DFT results

DFT (PBEsol) gives the (110) surface of Lu2Zr2O7 [C2/m] (16.3 Å film) an electron affinity of 3.17 eV. DFT (PBEsol) gives the (11-20) surface of ScSnO2 [R-3m] (6.4 Å film) an electron affinity of 3.59 eV. rVV10 gives a 2D sheet of antimony(III) sulfide (Sb2S3) [P2_1/c] (2-layer) an electron affinity of 4.28 eV. hybrid DFT (HSE06) predicts that Sr2SbBr(001) surface [I4_1/amd] (thickness t = 10.0 Å) has an electron affinity of 2.39 eV. DFT (PBEsol) gives a 2D sheet of InSb3Se4Te2 (remark: doubtful) an electron affinity of 4.94 eV. optB88-vdW gives the (11-20) surface plane of LISe (LiInSe2) [R-3m] (thickness t = 11.7 Å) an electron affinity of 4.42 eV. SOGGA predicts that AlSiP3(001) surface [Pnma] (thickness t = 9.1 Å) has an electron affinity of 4.86 eV. PBEsol+D3 gives the (100) surface plane of barium trisulfide (BaS3) [Aea2] (thickness t = 10.3 Å) an electron affinity of 2.99 eV. hybrid DFT (HSE06) gives ordered Si0.5Sn0.5(100) surface [C2] (hydrogen-terminated film, 3.8 Å thick) an electron affinity of 2.39 eV. DFT (PBEsol) predicts that YScCS(11-20) surface [R3m] (thickness t = 3.6 Å) has an electron affinity of 2.14 eV. HSEsol+SOC gives a thin (001)-oriented layer of CuBiO3 (thickness: approx. 13 Å, indexing: ordered cell, substitution: P for outermost Bi) an electron affinity of 6.58 eV. LAK predicts that ordered Ge0.4Si0.6(100) surface [C2/c] (hydrogen-terminated film, 8.7 Å thick) has an electron affinity of 3.11 eV.